Calculations on an O atom (bonded to 2 Ga; 3.40 Å from the defect) at an O vacancy (charge +2; the missing O was bonded to 1 In and 2 Ga; nearest metals Ga at 1.6 Å, Ga at 2.1 Å, In at 2.3 Å, In at 3.3 Å and Zn at 3.6 Å) in amorphous InGaZnO$_{4}$ cooled from the melt at 270 K/ps with r²SCAN (remark: not checked against measurements; a learned potential made the glass; includes a lasting rearrangement of the glass; without the cell's charged background, about 0.2 eV higher per unit of positive charge; with the core hole its sign may differ) yield an initial-state O 1s binding-energy shift (relative to its element's mean in the defect-free film) of -0.41 eV and an initial-state O 1s binding-energy shift (relative to the same atom without the defect) of 0.25 eV.